DFT results

formula & space group & case & measured & functional & remark & result \\
\hline
Be1 Se1 Te1 Zn1 & Pmm2 & (010)-plane biaxial strain: -2% & - & DD-r2SCANH+SOC & - & theoretical bandgap 2.33 eV \\
Br1 I3 Mg4 Se2 & Cm & - & - & r2SCAN+D3(BJ) & - & formation enthalpy -1.52 eV/atom \\
N4 Sr1 Ti2 Zn1 & P4mm & - & - & HSE12s & - & theoretical bandgap 1.18 eV \\
C3 Ge4 Nb1 Si6 & R3m & - & - & PET-MAD-S 1.6 (machine-learned potential) & - & C$_{44}$ 40.78 GPa; Poisson's ratio from the Hill-averaged bulk and shear moduli 0.303; polycrystalline longitudinal elastic wave velocity v$_l$ 6.569 km s⁻¹; speed of sound (shear waves, polycrystal) 3.490 km s⁻¹; Debye temperature from elastic constants 454.7 K \\
selenium (Se) & C2/m & - & - & rev-vdW-DF2 & doubtful & average DOS within approximately ±0.2 eV of the Fermi level 0.162 states/eV per atom \\
B2 cobalt aluminide & - & - & - & GGA-PBEsol & - & atomic volume 11.2 Å³ per atom \\
Al1 K1 Se2 & I$\bar{4}$2d & under 8 GPa & - & HSE & - & atomic volume 23.3 Å³ per atom \\
C$_7$H$_7$IN$_2$O & P$\bar{1}$ & - & - & r2SCAN+D3(BJ) & - & bulk modulus B 11 GPa \\
Al4 Ir4 Mn2 Nb4 Ni1 Pt1 & I$\bar{4}$2m & - & - & GGA-PBEsol & - & theoretical bandgap 0.00 eV \\
rock salt neptunium nitride & - & - & density = 14.1 g/cm³ (NaCl type), a = 4.897 Å (NaCl type) & GGA-PBEsol & - & mass density 15.12 g/cc; avg. NN distance r$_{NN}$ 2.398 angstrom; unit-cell edge length a 4.796 angstrom; avg. NN distance at the N site (6 neighbors) 2.398 angstrom \\
Pt1 Sb1 Ta5 V1 & Pmm2 & - & - & SevenNet-l3i5 (machine-learned potential) & - & Hill shear modulus 55.06 GPa; isotropic Young's modulus in the Voigt–Reuss–Hill (VRH) scheme 150.9 GPa; Poisson's ratio from the Hill-averaged bulk and shear moduli 0.370; polycrystalline longitudinal elastic wave velocity v$_l$ 4.219 km s⁻¹; speed of sound (shear waves, polycrystal) 1.916 km s⁻¹; Debye temperature from elastic constants 247.2 K \\
Ge1 N2 Sc3 & P6$_3$/mmc & under 6 GPa & - & r²SCAN & - & average DOS within approximately ±0.4 eV of the Fermi level 0.188 states/eV per atom \\